InGa₂P₃(010) surface (Imm2), 17.7 Å film
functional: GGA-PBEsol
electron affinity: 4.48 eV

LaYO3 (P3m1), (11-20) surface, 5.7 Å film
functional: optB88-vdW
electron affinity: 1.66 eV

Mo₂S₃Se (Cm), ultrathin sheet, 1 layer
functional: LDA
remark: doubtful
electron affinity: 4.39 eV

MgZnO2, (110) film, about 8 Å thick ({100} on the underlying cubic axes), with Sn for the outermost Zn
functional: LDA
electron affinity: 2.94 eV

rutile-type ZrO2 (P42/mnm), (001) surface, 8.1 Å film
functional: HSE
electron affinity: 1.58 eV
measured: ZrO2 (phase not stated): electron affinity 2.07 eV

Hf2TiS6, neutral Hf-on-Ti antisite in a sheet, 36-atom cell
functional: HSE
electron affinity: 5.18 eV

α-tin(II) oxide (P4/nmm), ultrathin sheet, 1 layer
functional: PBE+D3(BJ)
electron affinity: 2.37 eV
measured: SnO (P4/nmm): electron affinity 3.8 eV (printed film about 4 nm thick, UPS)

CdZnO₂(010) surface (Cm), 8.5 Å film
functional: HSE
electron affinity: 4.59 eV

InGaAlN₃(001) surface (P2₁), 4.9 Å film
functional: LDA
electron affinity: 4.78 eV

MnBi₂Te₄ (R3̄m), ultrathin sheet, 2 layers
functional: PBE+U
electron affinity: 3.98 eV

rutile hafnium(IV) oxide(001) surface, 6.4 Å film
functional: r²SCAN
electron affinity: 1.83 eV
measured: HfO2 (phase not stated): electron affinity 2.5 eV

Au4O3S3 (C2), (100) surface, 17.1 Å film
functional: GGA-PBEsol
electron affinity: 5.57 eV

InGaSe2 (P3m1), sheet, 4 layers
functional: PBE+D3(BJ)
remark: doubtful
electron affinity: 4.99 eV

ZrGe₂SiO₈(100) surface (Cmmm), 9.3 Å film
functional: SCAN
electron affinity: 5.78 eV

KCaCO₃F(112̄0) surface (P6̄m2), 12.9 Å film
functional: GGA-PBE
electron affinity: 1.76 eV

baddeleyite titanium(IV) oxide(100) surface, 4.7 Å film
functional: GGA-PBE
electron affinity: 5.26 eV
measured: TiO2 (phase not stated): electron affinity 3.9 eV